DFT results

| Compound | Symmetry | Method | Result |
|---|---|---|---|
| zinc titanium nitride | P3m1, #156 | r²SCAN shifted to the HSE06 gap | refractive index at long wavelengths 3.03; electronic permittivity 9.16; refractive index at 589 nm 3.41; birefringence at long wavelengths 0.289; birefringence at 589 nm 0.480; onset of direct absorption at 1 per μm 2.49 eV |
| LiInTeSe | I2_12_12_1, #24 | r²SCAN+rVV10 shifted to the HSE06 gap | refractive index at long wavelengths 2.48; electronic permittivity 6.14; refractive index at 589 nm 2.74; birefringence at long wavelengths 0.030; birefringence at 589 nm 0.043; onset of direct absorption at 1 per μm 2.42 eV |
| C10H9Cl2N3Zn | P-1, #2 | r²SCAN+rVV10 shifted to the HSE06 gap | refractive index at long wavelengths 1.84; electronic permittivity 3.39; refractive index at 589 nm 1.91; birefringence at long wavelengths 0.442; birefringence at 589 nm 0.535; Abbe number 15 |
| SmDy2YN4 | P2/m, #10 | r²SCAN shifted to the HSE06 gap | refractive index at long wavelengths 3.16; electronic permittivity 9.98; refractive index at 589 nm 2.88; birefringence at long wavelengths 0.012; birefringence at 589 nm 0.009; onset of direct absorption at 1 per μm 1.05 eV |